r²SCAN predicts that an In atom (bonded to 5 O; 3.86 Å from the defect) at an O vacancy (charge +2; the missing O was bonded to 4 In; nearest metals In at 2.4 Å, In at 2.5 Å, In at 2.5 Å, In at 2.7 Å and Zn at 3.5 Å) in amorphous indium-zinc oxide (2:1 In:Zn) (remark: not checked against measurements; a learned potential made the glass; without the cell's charged background, about 0.2 eV higher per unit of positive charge; with the core hole its sign may differ) has an initial-state In 1s binding-energy shift (relative to its element's mean in the defect-free film) of 0.01 eV and an initial-state In 1s binding-energy shift (relative to the same atom without the defect) of -0.04 eV.
r²SCAN gives an In atom (bonded to 5 O; 3.13 Å from the defect) at an O vacancy (charge +2; the missing O was bonded to 3 Ga; nearest metals Ga at 1.8 Å, Ga at 2.1 Å, Ga at 2.8 Å, In at 3.1 Å and Ga at 3.5 Å) in amorphous indium-gallium oxide (1:2 In:Ga) (remark: not checked against measurements; a learned potential made the glass; without the cell's charged background, about 0.2 eV higher per unit of positive charge; with the core hole its sign may differ) an initial-state In 1s binding-energy shift (relative to its element's mean in the defect-free film) of 0.30 eV and an initial-state In 1s binding-energy shift (relative to the same atom without the defect) of 0.06 eV.
r²SCAN gives an In atom (bonded to 7 O; to 6 O without the defect; 3.04 Å from the defect) at an O vacancy (charge +2; the missing O was bonded to 2 In and 1 Ga; nearest metals Ga at 2.0 Å, In at 2.3 Å, In at 2.5 Å, Ga at 2.7 Å and In at 3.0 Å) in amorphous indium-gallium oxide (2:1 In:Ga) (remark: not checked against measurements; a learned potential made the glass; without the cell's charged background, about 0.2 eV higher per unit of positive charge; with the core hole its sign may differ) an initial-state In 1s binding-energy shift (relative to its element's mean in the defect-free film) of 0.64 eV and an initial-state In 1s binding-energy shift (relative to the same atom without the defect) of 0.14 eV.
r²SCAN gives an In atom (bonded to 5 O; 2.64 Å from the defect) at an O vacancy holding two H (charge +2; as one H on metal and a hydroxyl; the missing O was bonded to 3 In; nearest metals In at 2.1 Å, In at 2.1 Å, In at 2.2 Å, In at 3.0 Å and In at 3.5 Å) in a-In–Ga–Zn–O with cation ratio In:Ga:Zn = 4:1:1 (remark: not checked against measurements; a learned potential made the glass; the structure isn't a minimum in HSE06; without the cell's charged background, about 0.2 eV higher per unit of positive charge; with the core hole its sign may differ) an initial-state In 1s binding-energy shift (relative to its element's mean in the defect-free film) of 0.39 eV and an initial-state In 1s binding-energy shift (relative to the same atom without the defect) of 0.19 eV.
r²SCAN gives an In atom (bonded to 6 O; 3.67 Å from the defect) (the lower in shift of 2 such) at an O vacancy with one H 2.7 Å away (charge -1; as H on metal; the missing O was bonded to 2 In and 1 Ga; the metals nearest to the vacant site are In at 1.5 Å, Ga at 1.7 Å, In at 2.9 Å, Zn at 3.2 Å and In at 3.3 Å) in a-In–Ga–Zn–O with cation ratio In:Ga:Zn = 3:1:1 (remark: not checked against measurements; a learned potential made the glass; metals trap two of the electrons, and in HSE06 such forms are almost never as stable as charge +1; includes a lasting rearrangement of the glass; without the cell's charged background, about 0.2 eV higher per unit of positive charge; with the core hole its sign may differ) an initial-state In 1s binding-energy shift (relative to its element's mean in the defect-free film) of -0.55 eV and an initial-state In 1s binding-energy shift (relative to the same atom without the defect) of -0.22 eV.
r²SCAN gives an In atom (bonded to 6 O; 3.75 Å from the defect) at interstitial H (charge +1; as a hydroxyl; nearest metals Zn at 2.5 Å, Zn at 2.5 Å, In at 2.7 Å, In at 2.7 Å and In at 2.8 Å) in amorphous In-Zn oxide (In:Zn = 5:1) (remark: not checked against measurements; a learned potential made the glass; without the cell's charged background, about 0.2 eV higher per unit of positive charge; with the core hole its sign may differ) an initial-state In 1s binding-energy shift (relative to its element's mean in the defect-free film) of -0.42 eV and an initial-state In 1s binding-energy shift (relative to the same atom without the defect) of -0.03 eV.
r²SCAN predicts that an In atom (with a share of the trapped electrons; neighbours O at 2.22, 2.23, 2.23 and 2.33 Å; nearest metal In at 3.33 Å; 3.0 Å from the defect) at interstitial H (charge -1; as a hydroxyl; nearest metals In at 2.5 Å, In at 2.6 Å, In at 2.8 Å, In at 2.9 Å and In at 3.0 Å) in amorphous In2O3 (a-In2O3) (remark: not checked against measurements; a learned potential made the glass; it may ionize in a larger cell; metals trap two of the electrons, and in HSE06 such forms are almost never as stable as charge +1; includes a lasting rearrangement of the glass; without the cell's charged background, about 0.2 eV higher per unit of positive charge; with the core hole its sign may differ) has an initial-state In 1s binding-energy shift (relative to its element's mean in the defect-free film) of 0.50 eV and an initial-state In 1s binding-energy shift (relative to the same atom without the defect) of 0.39 eV.
r²SCAN predicts that an In atom (bonded to 6 O; 3.78 Å from the defect) at interstitial H (charge -1; as H on metal; nearest metals In at 1.8 Å, In at 2.2 Å, Ga at 3.0 Å, Zn at 3.6 Å and In at 3.7 Å) in a-In–Ga–Zn–O with cation ratio In:Ga:Zn = 3:2:1 (remark: not checked against measurements; a learned potential made the glass; usually not the lowest form at this charge; includes a lasting rearrangement of the glass; without the cell's charged background, about 0.2 eV higher per unit of positive charge; with the core hole its sign may differ) has an initial-state In 1s binding-energy shift (relative to its element's mean in the defect-free film) of 0.40 eV and an initial-state In 1s binding-energy shift (relative to the same atom without the defect) of 0.01 eV.
r²SCAN predicts that an In atom (with a share of the trapped electrons; neighbours O at 2.05, 2.18, 2.19, 2.24 and 2.26 Å; nearest metal Ga at 2.80 Å; 2.08 Å from the defect) at an O vacancy (charge 0; the missing O was bonded to 3 In and 1 Ga; nearest metals Ga at 1.6 Å, In at 2.1 Å, In at 2.6 Å, In at 2.6 Å and Ga at 3.6 Å) in amorphous indium-gallium oxide (1:1 In:Ga) (remark: not checked against measurements; a learned potential made the glass; with the core hole its sign may differ) has an initial-state In 1s binding-energy shift (relative to its element's mean in the defect-free film) of 0.04 eV and an initial-state In 1s binding-energy shift (relative to the same atom without the defect) of 0.28 eV.
r²SCAN predicts that an In atom (bonded to 5 O; 2.82 Å from the defect) at interstitial H (charge -1; as a hydroxyl; nearest metals Ga at 2.4 Å, Zn at 2.5 Å, Ga at 2.8 Å, In at 2.8 Å and Zn at 3.0 Å) in amorphous In-Ga-Zn oxide (In:Ga:Zn = 1:4:1) (remark: not checked against measurements; a learned potential made the glass; metals trap two of the electrons, and in HSE06 such forms are almost never as stable as charge +1; without the cell's charged background, about 0.2 eV higher per unit of positive charge; with the core hole its sign may differ) has an initial-state In 1s binding-energy shift (relative to its element's mean in the defect-free film) of -0.21 eV and an initial-state In 1s binding-energy shift (relative to the same atom without the defect) of 0.23 eV.
r²SCAN gives an In atom (bonded to 5 O; 3.58 Å from the defect) at an O vacancy with one H 3.9 Å away (charge -1; as H on metal; the missing O was bonded to 1 In and 3 Zn; the metals nearest to the vacant site are Zn at 1.5 Å, Zn at 1.7 Å, Zn at 1.8 Å, Zn at 2.6 Å and Zn at 2.9 Å) in amorphous indium-zinc oxide (1:3 In:Zn) (remark: not checked against measurements; a learned potential made the glass; metals trap two of the electrons, and in HSE06 such forms are almost never as stable as charge +1; without the cell's charged background, about 0.2 eV higher per unit of positive charge; with the core hole its sign may differ) an initial-state In 1s binding-energy shift (relative to its element's mean in the defect-free film) of 0.23 eV and an initial-state In 1s binding-energy shift (relative to the same atom without the defect) of 0.04 eV.
r²SCAN gives an In atom (bonded to 5 O; 3.08 Å from the defect) at an O vacancy (charge +2; the missing O was bonded to 1 In, 1 Ga and 1 Zn; nearest metals Ga at 1.9 Å, Zn at 2.1 Å, In at 3.0 Å, In at 3.1 Å and In at 3.4 Å) in a-In–Ga–Zn–O with cation ratio In:Ga:Zn = 1:2:1 (remark: not checked against measurements; a learned potential made the glass; the structure isn't a minimum in HSE06; includes a lasting rearrangement of the glass; without the cell's charged background, about 0.2 eV higher per unit of positive charge; with the core hole its sign may differ) an initial-state In 1s binding-energy shift (relative to its element's mean in the defect-free film) of 0.46 eV and an initial-state In 1s binding-energy shift (relative to the same atom without the defect) of 0.60 eV.
r²SCAN gives an In atom (bonded to 5 O; to 6 O without the defect; 3.66 Å from the defect) at interstitial H (charge -1; as H on metal; nearest metals In at 1.8 Å, In at 2.8 Å, Zn at 2.9 Å, Ga at 3.2 Å and In at 3.2 Å) in a-In–Ga–Zn–O with cation ratio In:Ga:Zn = 10:1:1 (remark: not checked against measurements; a learned potential made the glass; usually not the lowest form at this charge; includes a lasting rearrangement of the glass; without the cell's charged background, about 0.2 eV higher per unit of positive charge; with the core hole its sign may differ) an initial-state In 1s binding-energy shift (relative to its element's mean in the defect-free film) of -0.43 eV and an initial-state In 1s binding-energy shift (relative to the same atom without the defect) of -0.01 eV.
r²SCAN gives an In atom (with a share of the trapped electrons; neighbours O at 2.13, 2.18 and 2.29 Å; nearest metal Zn at 2.63 Å; 2.85 Å from the defect) at interstitial H (charge -1; as a hydroxyl; nearest metals Ga at 2.3 Å, Zn at 2.4 Å, In at 2.7 Å, Zn at 2.8 Å and In at 2.9 Å) in a-In–Ga–Zn–O with cation ratio In:Ga:Zn = 5:1:3 (remark: not checked against measurements; a learned potential made the glass; it may ionize in a larger cell; metals trap two of the electrons, and in HSE06 such forms are almost never as stable as charge +1; includes a lasting rearrangement of the glass; without the cell's charged background, about 0.2 eV higher per unit of positive charge; with the core hole its sign may differ) an initial-state In 1s binding-energy shift (relative to its element's mean in the defect-free film) of 0.14 eV and an initial-state In 1s binding-energy shift (relative to the same atom without the defect) of 0.09 eV.
r²SCAN gives an In atom (bonded to 5 O; 3.98 Å from the defect) at an O vacancy holding one H (charge -1; as H on metal; the missing O was bonded to 1 In and 3 Zn; nearest metals Zn at 1.7 Å, Zn at 1.9 Å, In at 2.0 Å, Zn at 2.1 Å and Zn at 3.3 Å) in a-In–Ga–Zn–O with cation ratio In:Ga:Zn = 3:1:2 (remark: not checked against measurements; a learned potential made the glass; it may ionize in a larger cell; metals trap two of the electrons, and in HSE06 such forms are almost never as stable as charge +1; without the cell's charged background, about 0.2 eV higher per unit of positive charge; with the core hole its sign may differ) an initial-state In 1s binding-energy shift (relative to its element's mean in the defect-free film) of 0.13 eV and an initial-state In 1s binding-energy shift (relative to the same atom without the defect) of 0.08 eV.
r²SCAN predicts that an In atom (bonded to 5 O; to 6 O without the defect; 2.28 Å from the defect) at an O vacancy holding one H (charge -1; as H on metal; the missing O was bonded to 1 In and 3 Zn; nearest metals Zn at 1.9 Å, Zn at 2.1 Å, In at 2.3 Å, Zn at 2.4 Å and Zn at 2.8 Å) in amorphous indium-zinc oxide (1:2 In:Zn) (remark: not checked against measurements; a learned potential made the glass; it may ionize in a larger cell; metals trap two of the electrons, and in HSE06 such forms are almost never as stable as charge +1; without the cell's charged background, about 0.2 eV higher per unit of positive charge; with the core hole its sign may differ) has an initial-state In 1s binding-energy shift (relative to its element's mean in the defect-free film) of -0.19 eV and an initial-state In 1s binding-energy shift (relative to the same atom without the defect) of 0.04 eV.
r²SCAN predicts that an In atom (bonded to 6 O; 3.76 Å from the defect) at an O vacancy (charge 0; the missing O was bonded to 2 In and 1 Ga; nearest metals In at 1.6 Å, Ga at 1.6 Å, In at 2.3 Å, In at 3.2 Å and Ga at 3.5 Å) in amorphous indium-gallium oxide (3:1 In:Ga) (remark: not checked against measurements; a learned potential made the glass; with the core hole its sign may differ) has an initial-state In 1s binding-energy shift (relative to its element's mean in the defect-free film) of 0.20 eV and an initial-state In 1s binding-energy shift (relative to the same atom without the defect) of 0.08 eV.
r²SCAN gives an In atom (bonded to 5 O; 2.72 Å from the defect) at an O vacancy holding two H (charge +2; as one H on metal and a hydroxyl; the missing O was bonded to 3 Ga; nearest metals Ga at 1.9 Å, Ga at 2.2 Å, Ga at 2.3 Å, In at 3.5 Å and Ga at 3.7 Å) in amorphous indium-gallium oxide (1:5 In:Ga) (remark: not checked against measurements; a learned potential made the glass; without the cell's charged background, about 0.2 eV higher per unit of positive charge; with the core hole its sign may differ) an initial-state In 1s binding-energy shift (relative to its element's mean in the defect-free film) of -0.08 eV and an initial-state In 1s binding-energy shift (relative to the same atom without the defect) of 0.52 eV.
r²SCAN gives an In atom (bonded to 5 O; 3.83 Å from the defect) at interstitial H (charge -1; as a hydroxyl; nearest metals Zn at 2.4 Å, In at 2.7 Å, In at 2.8 Å, In at 2.8 Å and Ga at 3.4 Å) in a-In–Ga–Zn–O with cation ratio In:Ga:Zn = 4:2:3 (remark: not checked against measurements; a learned potential made the glass; it may ionize in a larger cell; metals trap two of the electrons, and in HSE06 such forms are almost never as stable as charge +1; includes a lasting rearrangement of the glass; without the cell's charged background, about 0.2 eV higher per unit of positive charge; with the core hole its sign may differ) an initial-state In 1s binding-energy shift (relative to its element's mean in the defect-free film) of 0.17 eV and an initial-state In 1s binding-energy shift (relative to the same atom without the defect) of -0.14 eV.
r²SCAN gives an In atom (bonded to 5 O; 3.59 Å from the defect) at an O vacancy with one H 2.7 Å away (charge -1; as H on metal; the missing O was bonded to 1 In and 3 Zn; the metals nearest to the vacant site are Zn at 1.6 Å, Zn at 1.8 Å, In at 2.0 Å, Zn at 2.2 Å and Zn at 3.1 Å) in amorphous In-Ga-Zn oxide (In:Ga:Zn = 5:1:6) (remark: not checked against measurements; a learned potential made the glass; it may ionize in a larger cell; metals trap two of the electrons, and in HSE06 such forms are almost never as stable as charge +1; without the cell's charged background, about 0.2 eV higher per unit of positive charge; with the core hole its sign may differ) an initial-state In 1s binding-energy shift (relative to its element's mean in the defect-free film) of 0.39 eV and an initial-state In 1s binding-energy shift (relative to the same atom without the defect) of 0.10 eV.
r²SCAN gives an In atom (bonded to 5 O; to 6 O without the defect; 2.32 Å from the defect) at an O vacancy (charge +2; the missing O was bonded to 2 In and 2 Zn; nearest metals Zn at 2.1 Å, Zn at 2.2 Å, In at 2.3 Å, In at 2.8 Å and In at 3.3 Å) in amorphous In-Zn oxide (In:Zn = 1:1) (remark: not checked against measurements; a learned potential made the glass; without the cell's charged background, about 0.2 eV higher per unit of positive charge; with the core hole its sign may differ) an initial-state In 1s binding-energy shift (relative to its element's mean in the defect-free film) of 0.40 eV and an initial-state In 1s binding-energy shift (relative to the same atom without the defect) of 0.31 eV.